{"formula": "YSc2In2N5", "sg": "Amm2", "xc": "DFT (PBE)", "remark": "doubtful", "mh* (harmonic average over directions) [m0]": 0.330}
{"formula": "TiWO5", "sg": "I4mm", "xc": "DFT (PBE)", "remark": "doubtful", "me* [m0]": 0.38}
{"formula": "Al3PAs2", "sg": "P3m1", "case": "+1.5% isotropic strain within the (11-20) plane", "xc": "DFT (PBE)", "ε⊥ (normal to the (11-20) plane) [%]": -0.822}
{"formula": "Li2AgHF2", "sg": "P-3m1", "case": "-2.25% biaxial strain in the (0001) plane", "xc": "SevenNet-l3i5 (machine-learned potential)", "strain energy Es [meV per atom]": 4.235, "mean in-plane normal stress in the tension-positive convention [GPa]": -2.977}
{"formula": "Ni7Al2Ge2", "sg": "P-6m2", "xc": "DFT (PBE)", "mean density of states in a window of roughly ±0.4 eV centred on EF [states/eV per atom]": 0.524}
{"formula": "Fe9Ir3B4", "sg": "Pm", "xc": "DFT (PBE)", "lattice parameter a [Å]": 4.454, "length of lattice vector b [Å]": 6.941, "unit-cell parameter c [Å]": 5.440, "angle β between the conventional lattice vectors a and c [degrees]": 90.00}
{"formula": "tetragonal PbTiO3", "sg": "P4mm", "xc": "DFT (PBEsol)", "theoretical lowest direct band-gap energy E_dir [eV]": 2.716}
{"formula": "LaAs3O8", "sg": "Cm", "xc": "TPSS", "remark": "doubtful: it includes the strain energy of another functional's geometry", "formation energy [eV per atom]": -1.56}